Computed values

Boltzmann equation in r2SCAN+rVV10, with S's mass set to 79 run on InMgAgS₃ [No. 8], temperature: 300, grain: 20, mass of: S, mass: 79.0 finished: direction-averaged κL (20 nm grains, 300 K, r²SCAN phonon BTE, one element's mass changed) = 0.74 W/(m K)
Boltzmann equation in r2SCAN, with Al's mass set to 69.7 run on huntite-type YAl₃B₄O₁₂, temperature: 300, grain: 20, mass of: Al, mass: 69.7 finished: direction-averaged κL (20 nm grains, 300 K, r²SCAN phonon BTE, one element's mass changed) = 4.09 W/(m K)
Boltzmann equation in r2SCAN, with Be's mass set to 40 run on Be₂MgSe₃ [No. 36], temperature: 300, grain: 20, mass of: Be, mass: 40.0 finished: direction-averaged κL (20 nm grains, 300 K, r²SCAN phonon BTE, one element's mass changed) = 4.01 W/(m K)
Boltzmann equation in r2SCAN+rVV10, with I's mass set to 300 run on GaGeI [Cmcm], temperature: 300, grain: 20, mass of: I, mass: 300.0 finished: direction-averaged κL (20 nm grains, 300 K, r²SCAN phonon BTE, one element's mass changed) = 2.10 W/(m K)